Calculated properties

compound & space group & theory & polycrystalline longitudinal elastic wave velocity v_l [km/s] & transverse acoustic velocity v_T in polycrystalline form [km/s] & Debye temperature from elastic wave velocities [K] \\
\hline
Y2CoGa3 & Cm & PBEsol & 4.778 & 2.606 & 327.3 \\